DFT results

one adsorbed tungsten atom on the (211) surface of W was studied in transition-state theory on r2SCAN+rVV10 with PBEsol's prefactor (remark: this method missed its lab check on barriers; the program warned about an electronic state; the slab's magnetism may be an artefact), where its hop frequency per pathway in the second easiest direction at 25 °C equals 2.2e-40 s⁻¹, its hop frequency per pathway in the second easiest direction at 100 °C equals 6.2e-30 s⁻¹, its hop frequency per pathway in the second easiest direction at 250 °C equals 5e-18 s⁻¹ and its hop frequency per pathway in the second easiest direction at 400 °C equals 2e-11 s⁻¹.
Within PBEsol on rescaled r2SCAN geometries, the S–vacancy complex in iridium (No. 225) (S coordinated by 8 Ir) (remark: not checked against measurements; the small cell strains the interstitial, raising its energy) is found to have a vacancy trapping energy of interstitial sulfur neglecting zero-point energy (positive when trapping is favorable) of 4.61 eV and a S–vacancy binding energy (relative to interstitial S, positive for attraction, with r2SCAN ZPE correction) of 4.66 eV.
substitutional point defect Al_B in an unsupported h-BN monolayer was studied in rev-vdW-DF2 (remark: depends on the cell's size; a lower bound, as the guest's own compounds aren't counted; not checked against measurements), where its formation energy of the neutral defect under B-rich conditions, with μ_Al referenced to fcc Al equals 2.54 eV and its formation energy of the neutral defect under N-rich conditions, with μ_Al referenced to fcc Al equals -0.01 eV.
An O atom (bonded to 2 In and 1 Ga at 1.87 to 2.22 Å) in amorphous InGaZnO4 (quenched structure 8, no defects) was studied in r²SCAN (remark: such values missed their lab check; a learned potential made the glass), where its electric quadrupole coupling constant C_Q of the O-17 nucleus equals 4.82 MHz and its η (EFG) equals 0.50.
Within ωB97M-V/SMD//B3LYP-D4 with no outer waters, the aqueous conversion of [VO(C2HO4)(OH)(H2O)2]⁺ (distorted octahedral, singlet, ligand bound by 2 carboxyl O, protonated at carboxyl O) to [VO(C2HO4)(OH)(H2O)3]⁺ (octahedral, singlet, ligand bound by 1 carboxyl O, protonated at carboxyl O) (balanced by liquid water; ligand, in any protonation state: oxalate) (remark: not checked against measurements) is found to have a standard ΔG at 25 °C of 17.3 kJ/mol.
Within GGA-PBEsol, Ta at the Σ9 (114)[1-10] symmetric tilt grain boundary in bcc Mo (1.19 solute atoms per nm²) (remark: the same calculation in r2SCAN missed its lab check) is found to have an E_seg at the most stable site (reference: most stable site in bulk Mo, negative = bound) of -0.41 eV.
An O atom (neighbours Ga at 1.82 Å (which has 3 O), In at 2.07 Å (5 O), Zn at 2.11 Å (4 O); 4.0 Å from the defect) at an O vacancy holding one H (charge 0; as H on metal; the missing O was bonded to 2 Ga and 2 Zn; nearest metals Zn at 1.4 Å, Ga at 1.9 Å, Ga at 2.3 Å, Zn at 2.6 Å and Zn at 3.0 Å) in amorphous In-Ga-Zn oxide (In:Ga:Zn = 1:1:4) was studied in LAK on r2SCAN geometries (remark: a learned potential made the glass; this form is never the stable one in HSE06), where its s-projected atomic spin population (PAW sphere) equals 0.005 electrons and its p contribution to the atom's net spin in its projector augmented-wave (PAW) sphere equals 0.120 electrons.
Within r2SCAN-D4//ωB97X-D3(BJ), the gas-phase dissociative ionization e⁻ + CF3CH=CHF → CF3CCHF⁺ (rearranged) + H + 2 e⁻ (parent molecule: (E)-1,3,3,3-tetrafluoropropene) is found to have a reaction threshold energy from thermochemistry at 0 K of 12.42 eV.
Within CCSD(T)//ωB97X-D3(BJ), the electron-induced dipolar dissociation of gaseous CF3OCHF2 into F⁻ and CHF2OCF2⁺ (parent molecule: difluoromethyl trifluoromethyl ether) (remark: not checked against measurements) is found to have a reaction threshold energy from thermochemistry at 0 K of 9.92 eV.
D019 MgCd3 (geometry optimized at the r²SCAN level) was studied in PBEsol + Boltzmann transport with a constant mean free path (remark: the same calculation in r2SCAN missed its lab check), where its single-band carrier concentration at 295 K from the absolute value of the mean R_H equals 6.93 ×10²² cm⁻³ and its μ_Hall/ℓ (T = 295 K, MFP ℓ in nm) equals 0.769 cm2/V·s.
the reaction RhBr(CO)3(g) + e⁻ → Rh(CO)3(g) + Br⁻(g) was studied in PBE0-D3(BJ)//ωB97X-D3(BJ) (remark: not checked against measurements), where its reaction threshold energy from thermochemistry at 0 K equals -0.08 eV.
the clean α-MoO3(010) surface with an adsorbed W_5 cluster (lowest-energy structure found, unreacted with the surface) was studied in GGA-PBEsol (remark: the same calculation in r2SCAN+rVV10 missed its lab check; may include a change of the surface itself; an atom lies within the surface; a much lower form may have been missed; rests on an intact structure that is metastable against reacting with the surface), where its energy per atom above the bulk-metal reference equals 1.39 eV, its cohesive energy per atom of the adsorbed cluster, including its bonding to the surface, vs. free atoms (positive = bound) equals 7.75 eV and its energy required to break up into separate 3- and 2-atom clusters on the surface equals -0.50 eV.
The reaction C=C + H2O → C(OH)-CH of one molecule with one C=C bond in a-C:H with a hydrogen content of 36 at.% (simulation cell C96H54) (at one 1.34 Å bond picked as typical, with the attacked C bonded to 1 H and 2 C, and the double bond's other C to 3 C at angles of 117° and 126° to the bond) was studied in PBE0-D3(BJ) on r2SCAN+rVV10 geometries (remark: the glass is a bond-switching model), where its theoretical E_g(Γ) before the molecule arrives equals 3.67 eV, its theoretical zone-center band gap of the supercell with the intact molecule next to the reaction site equals 3.81 eV, its theoretical E_g (Γ point, TS) equals 3.28 eV and its theoretical supercell band gap at Γ in the product state equals 3.71 eV.
Within harmonic transition-state theory on rev-vdW-DF2, the reaction Rh(Cp)* → Rh(cyclo[CCHCHCHCH])* + H* on Rh(211) (remark: this method missed its lab check on barriers) is found to have a log10 k_fwd (s⁻¹) at 200 °C of 4.2, a log10 k_fwd (s⁻¹) at 300 °C of 5.8, a log10 k_fwd (s⁻¹) at 400 °C of 7.0 and a log10 of the site-normalized backward rate constant in s⁻¹ at unit coverages, 300 °C of 6.0.
the reaction CCC* → C2* + C* on Al-terminated Al3Ti(110) was studied in harmonic transition-state theory on optB88-vdW//rev-vdW-DF2 (remark: the same calculation in rev-vdW-DF2 missed its lab check on barriers; the surface itself rearranges; the barrier may be too low, as DFT didn't follow the whole path), where its log10 k_fwd (s⁻¹) at 200 °C equals -11.2, its log10 k_fwd (s⁻¹) at 300 °C equals -6.9, its log10 k_fwd (s⁻¹) at 400 °C equals -3.9 and its log10 of the site-normalized backward rate constant in s⁻¹ at unit coverages, 300 °C equals 6.0.
Within LAK on r2SCAN geometries, a Ga atom (bonded to 4 O; 3.94 Å from the defect) at an O vacancy holding one H (charge -1; as H on metal; the missing O was bonded to 1 In and 3 Ga; nearest metals Ga at 1.8 Å, Ga at 2.2 Å, In at 2.2 Å, Ga at 2.4 Å and Ga at 3.0 Å) in amorphous 1:3:2 indium-gallium-zinc oxide (remark: such values missed their lab check; a learned potential made the glass; metals trap two of the electrons, and in HSE06 such forms are almost never as stable as charge +1; includes a lasting rearrangement of the glass) is found to have a NQCC C_Q for Ga-71 of -17.1 MHz.
Within rev-vdW-DF2, an adlayer of atomic Al on Al/Ir-terminated IrAl(110) (1.02 nm² cell) (remark: not checked against measurements) is found to have an average formation energy per adsorbed species at 1.0 per square nanometre, referred to solid aluminum of -0.88 eV, an average formation energy per adsorbed species at 3.9 per square nanometre, referred to solid aluminum of -0.77 eV, an average formation energy per adsorbed species at 9.8 per square nanometre, referred to solid aluminum of -0.51 eV, an average formation energy per adsorbed species at 11.7 per square nanometre, referred to solid aluminum of -0.50 eV, an average formation energy per adsorbed species at 13.7 per square nanometre, referred to solid aluminum of -0.44 eV and an average formation energy per adsorbed species at 15.6 per square nanometre, referred to solid aluminum of -0.41 eV.
An O atom (bonded to 1 Si at 1.63 Å, 1 Hf at 2.17 Å and 1 Zr at 2.21 Å; 0.5 Å into the amorphous SiO2 from the SiO2/Hf0.5Zr0.5O2 interface nearest the channel's upper face) in a stack of Hf0.5Zr0.5O2/SiO2/Si(001) was studied in HSE (remark: one small model of the interface), where its ground-state IAO charge of O equals -0.89 e.
A Ga atom (with a share of the trapped electrons; neighbours O at 1.96, 1.98, 2.01 and 2.16 Å; nearest metal Ga at 2.49 Å; 2.76 Å from the defect) at interstitial H (charge -1; as a hydroxyl; nearest metals Ga at 2.6 Å, Ga at 2.6 Å, Ga at 2.8 Å, Ga at 2.8 Å and Ga at 2.9 Å) in amorphous Ga2O3 was studied in r²SCAN (remark: such values missed their lab check; a learned potential made the glass; metals trap two of the electrons, and in HSE06 such forms are almost never as stable as charge +1), where its NQCC C_Q for Ga-71 equals -12.0 MHz and its η (EFG) equals 0.40.
The reaction SiHCl(g) + H* → SiH2Cl* (insertion in a surface bond) at a surface Si atom on hydrogen-covered 4H-SiC(11-20) (1.07 nm² supercell) was studied in r2SCAN+rVV10, where its R(Si-Si) in the transition-state geometry, new bond equals 2.40 Å, its TS distance between the Si and H atoms that become bonded equals 1.61 Å, its transition-state interatomic distance of the Si–H bond broken in the reaction equals 1.82 Å and its lower bound on ν_imag at the transition state equals 355 cm-1.
a near-interface Si dangling-bond defect backed by one N and two C at nitrided SiO2 on 4H-SiC(11-20) (0.6 Å into the 4H-SiC from interface 2, total charge +1, reaction: Si-H → bare Si + H in a nearby bond) was studied in HISS (remark: one path at one site in one model; the bonds that change differ from those named; an end point may not be fully relaxed; the same calculation in HSE06 missed its lab check), where its energy of the transition state relative to the neutral passivated site alone and a hole at the valence edge of 4H-SiC equals 1.93 eV and its energy of the final state relative to the neutral passivated site alone and a hole at the valence edge of 4H-SiC equals 1.60 eV.
GaMe3 adsorbed on TiN(111), with a full layer of O in the places of the next N (coverage 1.08 per nm², reacted: split into GaC2H6 (on O) and CH3 (on Ti), 1 Ga-C bond opened) was studied in rev-vdW-DF2 (remark: not checked against measurements; an idealized termination; other products may be lower), where its adsorption energy of the reacted state relative to the gas-phase molecule (negative if exothermic) equals -0.91 eV.
An O atom (bonded to 1 In and 3 Zn; to 1 In and 2 Zn without the defect; 2.64 Å from the defect) at interstitial H (charge -1; as H on metal; nearest metals Zn at 1.7 Å, In at 1.9 Å, Zn at 2.5 Å, Ga at 3.0 Å and In at 3.1 Å) in amorphous In-Ga-Zn oxide (In:Ga:Zn = 3:1:1) was studied in LAK on r2SCAN geometries (remark: such values missed their lab check; a learned potential made the glass; usually not the lowest form at this charge), where its electric quadrupole coupling constant C_Q of the O-17 nucleus equals 3.95 MHz.
the aqueous cleavage of the Si-N bond of Si(NH2)2F-NHSiH3 (a cluster model of silicon nitride) by water (helped by H2SO4) (3 further explicit waters, etchant at 1 mol/L, its parts already together, associative path) was studied in PBE0-D3(BJ)/SMD//B3LYP-D4 (remark: this method missed its lab check; probably overstates the barrier, as another protonated group would leave first; ωB97M-V's Si-N barriers are far below those from measured etch rates), where its Gibbs energy of activation at 25 °C taken as the largest increase from the reactants or any preceding minimum equals 69.2 kJ/mol and its common logarithm of the transition-state theory (TST) rate per bond per second with 1 molar pre-associated etchant at 25 °C equals 0.7.